Simulation summary

| crystal | space group | system | functional | remark | result |
|---|---|---|---|---|---|
| the gas-phase ion-pair formation e⁻ + CoCl(NH2) → CoCl⁺ + NH2⁻ + e⁻ | - | - | CCSD(T)//ωB97X-D3(BJ) | not checked against measurements | thermochemical threshold Eth(0 K) 11.44 eV |
| bare Co(0001) | - | ordered monolayer of the carboxylic acid C12H24O2 (R-COOH → RCOO* + ½ H2, R = undecyl), 3.81 molecules per nm², 1 per cell | optB88-vdW on rev-vdW-DF2 geometries | this kind of calculation missed its lab check; such changes were mostly too negative; noisy by about 0.05 eV | work function change upon coating -1.25 eV |
| clean Si(001)-2x1, one P in the nearest non-bonded like site of the top layer | - | reaction SiH3CH3(g) → SiH2CH3* + H* (dissociative adsorption) at the two atoms of one dimer (bare Si and bare Si), cell cross-section 2.36 nm² parallel to the surface | r2SCAN+rVV10 | this method missed its lab check on barriers | ΔE‡ (from the adsorbed state) 0.33 eV; apparent activation energy (TS relative to the separated reactants) -0.29 eV; reverse activation energy 2.10 eV; energetic span of the reaction path (largest rise from any state to a later one) 0.33 eV |
| F dopant at the O site of amorphous Ga-Zn-O with cation ratio Ga:Zn = 5:1 | - | 3-fold O site, pre-defect bonds to Ga of 1.82/1.84/1.95 Å | DFT-r2SCAN | a learned potential made the glass; not checked against measurements; one site in one model; may include the glass's own relaxation; the ion has left its site, so it's more like an interstitial near a neutral vacancy | trap depth Ec − Et (+1/-1) -0.12 eV |
| the gas-phase ion-pair formation e⁻ + Co(CO)2 → Co(CO)⁻ + CO⁺ + e⁻ | - | - | B2GP-PLYP-D3(BJ)//ωB97X-D3(BJ) | not checked against measurements; the double hybrid and the other functionals disagree; spin-contaminated | thermochemical threshold Eth(0 K) 16.05 eV |
| tetragonal (P42/nmc) ZrO2 with Y on 6.25% of the cation sites and compensating vacancies on 1.56% of the O sites | - | clamped to the polar phase's (001) plane at -2% biaxial strain, in its own lowest orientation, one quasi-random Zr30Y2O63 cell | DFT (LDA) | the same calculation in r2SCAN+rVV10 missed its lab check | mean static k value at fixed strain 32.4; static permittivity normal to the film at fixed strain, with its fourfold axis in the film's plane 37.7; minimum principal value of the static relative permittivity tensor at fixed strain 22.9; intermediate principal value of the clamped static dielectric tensor 35.6; largest eigenvalue of the static dielectric tensor at fixed strain 38.7 |
| freestanding (001)-oriented HfO2 thin film 6 cation layers thick, cut from the ferroelectric orthorhombic Pca2_1 phase | - | polarization along c, 1 NH2⁻ adsorbed on the positive surface and 1 H⁺ on the negative surface per 26 Å² cell | LDA on r2SCAN+rVV10 geometries | not checked against measurements; sensitive to the arrangement of H | vacuum level offset ΔE_vac (positive polar face minus negative polar face) -1.31 eV |
| cubic tantalum | #229 | random substitution of tantalum by silicon, 12.0 defects per 100 lattice sites | DFT-PBEsol | - | typical nearest-neighbor distance d(Si–Si) 3.39 Å; typical separation of Si from its nearest Ta neighbour 2.69 Å; typical nearest-neighbor distance d(Ta–Ta) 2.77 Å |